Computed values

Calculations on a neutral N vacancy in Ti4BN2 (Cmcm) (42-atom cell) with DFT-PBEsol yield a density of states within about 0.4 eV of the Fermi energy of 0.513 states/eV per atom.

With DFT-r2SCAN, we obtain for the (001) facet of Sr2NF (Fd-3m) (7.9 Å film) a specific surface energy of 0.5 J/m^2.

With DFT-r2SCAN, we obtain for the (11-20) surface of PtFeO2 (R-3m) (8.3 Å film) a spin polarisation near the Fermi level of 15.43 % and a maximum atom-resolved spin moment of 3.946 μB.

With DFT-r2SCAN, we obtain for Ti2RuNiGe2 (Pmn21) an E_f of -0.6 eV atom⁻¹.